Relaxed structures from a DFT study of the reaction MoCl5* → MoCl4* + Cl* on Mo(321) precovered with 7.2 CH3 per nm²

They can include metastable forms and reference structures, such as a clean host or a free molecule. Learned potentials proposed many of the starting structures, and made any amorphous part.

A slab (C8H24Mo66), relaxed in rev-vdW-DF2 with the first 30 atoms held:
98
Lattice="9.9571 0 0 -1.9914 11.1768 0 0 0 25" pbc="T T F"
Mo 0 0 6
Mo 7.966 1.863 6
Mo 5.974 3.726 6
Mo 3.983 5.588 6
Mo 1.991 7.451 6
Mo 0 9.314 6
Mo 2.987 0.532 6.841
Mo 0.996 2.395 6.841
Mo 8.961 4.258 6.841
Mo 6.97 6.121 6.841
Mo 4.978 7.983 6.841
Mo 2.987 9.846 6.841
Mo 5.974 1.065 7.683
Mo 3.983 2.927 7.683
Mo 1.991 4.79 7.683
Mo 0 6.653 7.683
Mo 7.966 8.516 7.683
Mo 5.974 10.379 7.683
Mo 8.961 1.597 8.525
Mo 6.97 3.46 8.525
Mo 4.978 5.322 8.525
Mo 2.987 7.185 8.525
Mo 0.996 9.048 8.525
Mo -0.996 10.911 8.525
Mo 3.983 0.266 9.366
Mo 1.991 2.129 9.366
Mo 0 3.992 9.366
Mo 7.966 5.854 9.366
Mo 5.974 7.717 9.366
Mo 3.983 9.58 9.366
Mo 6.995 0.811 10.197
Mo 4.994 2.667 10.203
Mo 2.998 4.545 10.213
Mo 1.003 6.404 10.249
Mo -0.983 8.24 10.224
Mo 6.998 10.108 10.218
Mo 0.04 1.303 11.048
Mo 6 5.04 11.037
Mo 0.046 10.623 11.05
Mo 7.995 3.189 11.062
Mo 4.008 6.925 11.069
Mo 2.018 8.759 11.093
Mo 5.006 9.318 11.831
Mo 2.993 1.904 11.86
Mo 0.986 3.728 11.857
Mo 8.946 5.608 11.936
Mo 7.014 7.451 11.931
Mo 3.02 11.169 11.882
Mo 7.984 0.484 12.736
Mo 5.962 2.352 12.746
Mo 3.964 4.226 12.722
Mo 1.95 6.011 12.769
Mo 7.985 9.802 12.769
Mo 0.011 7.968 12.85
Mo 1.01 1.114 13.437
Mo 8.953 2.934 13.43
Mo 4.935 6.671 13.437
Mo 1.036 10.535 13.441
Mo 6.933 4.784 13.522
Mo 3.021 8.545 13.595
Mo 4.009 10.877 14.236
Mo 4.038 1.646 14.348
Mo 6.018 9.06 14.288
Mo 1.927 3.381 14.357
Mo -0.048 5.244 14.364
Mo 7.768 6.974 14.51
H 0.136 8.184 14.87
C 1.044 8.878 14.887
C 3.475 7.007 15.289
H 4.291 6.243 15.418
H 0.606 9.814 15.365
H 6.264 4.33 15.467
H 2.566 6.414 15.492
H 1.685 8.455 15.673
C 6.745 5.301 15.81
C 3.465 3.138 16.046
H 4.575 3.133 16.073
C 0.508 3.763 16.139
H 3.233 4.227 16.078
H 3.635 7.722 16.117
C 5.061 0.558 16.163
H 0.724 2.673 16.233
H -0.597 3.794 16.24
C -0.487 6.524 16.218
H 5.928 5.805 16.349
H 0.62 6.579 16.283
C 6.766 8.473 16.273
H 3.559 10.729 16.337
H -0.789 7.566 16.426
H 7.486 4.966 16.547
H 5.709 8.556 16.62
H 7.303 9.399 16.555
H 4.078 0.433 16.65
H 5.659 1.275 16.747
H 7.18 7.647 16.869
H 3.09 2.684 16.977
H 0.944 4.279 17.009
H -0.839 5.908 17.058
